First-principles data

Formula & Symmetry & System & Method & Result \\
\hline
BaNbP2O8 & No. 164 & Si_P, on 1 of 6 sublattice sites & optB88-vdW & density of states within about 0.4 eV of the Fermi level 0.333 states/eV per atom \\
CaIn3 & No. 194 & - & MS0 & density of states within about 0.4 eV of the Fermi level 0.489 states/eV per atom \\
Mn4Co5Ni & P4/mmm & - & PBEsol & density of states within about 0.4 eV of the Fermi level 1.218 states/eV per atom; spin polarisation near the Fermi level 17.51 %; largest spin moment on one atom 2.711 μB \\
WCo & P63/mmc & Al substituting for Co, 1 in 18 & HSE06 & density of states within about 0.4 eV of the Fermi level 0.541 states/eV per atom \\
Lu5Ge3C & No. 193 & neutral Ge_C, 36-atom simulation cell & HISS & density of states within about 0.4 eV of the Fermi level 0.290 states/eV per atom \\
Hf4VC5 & No. 166 & neutral v_C (site 1 of 3), 30-atom simulation cell & HSE06 & density of states within about 0.4 eV of the Fermi level 0.169 states/eV per atom \\
V3W & No. 123 & - & r2SCAN+SOC & density of states within about 0.4 eV of the Fermi level 1.300 states/eV per atom \\
NbV5C4 & No. 83 & - & r2SCAN & density of states within about 0.4 eV of the Fermi level 0.511 states/eV per atom; Young's modulus (Hill average) 389.9 GPa; energy of mixing from Nb3C2 and V3C2 in the P4/mbm structure 100.6 meV/atom \\